Simulation summary

We ran HSE06+SOC on holes in Ba3Y(BO3)3 in R-3 (remark: The holes are so heavy that they may hop rather than move in bands, which the calculation assumes) and found that its Seebeck coefficient at 300 K (doping 1e+18 per cm³) is 760 μV/K, its Seebeck coefficient at 300 K (doping 1e+19 per cm³) is 562 μV/K, its Seebeck coefficient at 300 K (doping 1e+20 per cm³) is 363 μV/K and its Seebeck coefficient at 300 K (doping 1e+21 per cm³) is 164 μV/K. We ran HSE06+SOC on holes in Ba2MgO3 in C2/c and found that its Seebeck coefficient at 300 K (doping 1e+18 per cm³) is 678 μV/K, its Seebeck coefficient at 300 K (doping 1e+19 per cm³) is 481 μV/K, its Seebeck coefficient at 300 K (doping 1e+20 per cm³) is 289 μV/K and its Seebeck coefficient at 300 K (doping 1e+21 per cm³) is 128 μV/K. When conduction electrons in cubic ordered Sn₀.₅Si₀.₅F₃ in Fm3̄m, #225 is calculated with r2SCAN+SOC, the Seebeck coefficient at 300 K (doping 1e+18 per cm³) is -588 μV/K, the Seebeck coefficient at 300 K (doping 1e+19 per cm³) is -390 μV/K, the Seebeck coefficient at 300 K (doping 1e+20 per cm³) is -201 μV/K and the Seebeck coefficient at 300 K (doping 1e+21 per cm³) is -62 μV/K. We ran r2SCAN+SOC on holes in orthorhombic CaPtP in Pmc2₁, #26 (remark: The undoped crystal's own electrons and holes change the coefficient by 10 μV/K or more up to 10²⁰ per cm³ at 300 K, up to 10²⁰ at 600 K and up to 10²¹ at 900 K, and the second set's often at heavier doping and lower temperature too. Those values, of which some even have their sign reversed, hang on the overlap, and on giving electrons and holes the same relaxation time. r2SCAN can close a real gap. HSE06 gives these bands no gap) and found that its Seebeck coefficient at 300 K (doping 1e+18 per cm³) is -23 μV/K, its Seebeck coefficient at 300 K (doping 1e+19 per cm³) is -21 μV/K, its Seebeck coefficient at 300 K (doping 1e+20 per cm³) is -2 μV/K and its Seebeck coefficient at 300 K (doping 1e+21 per cm³) is 19 μV/K. When holes in orthorhombic Ca₂Bi₂O₇ in Imma, #74 is calculated with r2SCAN+SOC (remark: The undoped crystal's own electrons and holes change the coefficient by 10 μV/K or more up to 10¹⁹ per cm³ at 900 K, and the second set's often at heavier doping and lower temperature too. Those values, of which some even have their sign reversed, hang on the gap, and on giving electrons and holes the same relaxation time. r2SCAN usually makes a gap too narrow. HSE06 gives these bands a gap of 1.93 eV), the Seebeck coefficient at 300 K (doping 1e+18 per cm³) is 739 μV/K, the Seebeck coefficient at 300 K (doping 1e+19 per cm³) is 541 μV/K, the Seebeck coefficient at 300 K (doping 1e+20 per cm³) is 344 μV/K and the Seebeck coefficient at 300 K (doping 1e+21 per cm³) is 159 μV/K. We ran r2SCAN+SOC on electrons in SrY2S4 in Cmcm and found that its Seebeck coefficient at 300 K (doping 1e+18 per cm³) is -442 μV/K, its Seebeck coefficient at 300 K (doping 1e+19 per cm³) is -248 μV/K, its Seebeck coefficient at 300 K (doping 1e+20 per cm³) is -89 μV/K and its Seebeck coefficient at 300 K (doping 1e+21 per cm³) is -20 μV/K. We ran HSE06+SOC on holes in trigonal SrAl₂Ge₂ in P3̄m1, #164 and found that its Seebeck coefficient at 300 K (doping 1e+18 per cm³) is -74 μV/K, its Seebeck coefficient at 300 K (doping 1e+19 per cm³) is -60 μV/K, its Seebeck coefficient at 300 K (doping 1e+20 per cm³) is 60 μV/K and its Seebeck coefficient at 300 K (doping 1e+21 per cm³) is 28 μV/K. We ran r2SCAN+SOC on conduction electrons in rhombohedral AlGeS in R3̄m, #166 (remark: The undoped crystal's own electrons and holes change the coefficient by 10 μV/K or more up to 10¹⁸ per cm³ at 600 K and up to 10¹⁹ at 900 K, and the second set's often at heavier doping and lower temperature too. Those values hang on the gap, and on giving electrons and holes the same relaxation time. r2SCAN usually makes a gap too narrow. HSE06 gives these bands a gap of 0.78 eV) and found that its Seebeck coefficient at 300 K (doping 1e+18 per cm³) is -564 μV/K, its Seebeck coefficient at 300 K (doping 1e+19 per cm³) is -366 μV/K, its Seebeck coefficient at 300 K (doping 1e+20 per cm³) is -176 μV/K and its Seebeck coefficient at 300 K (doping 1e+21 per cm³) is -50 μV/K.